Calculated properties

Formula  Space group  Functional  Mean atomic volume [Å^3/atom]
La₂CoSb₃  No. 73  r²SCAN+rVV10  28.0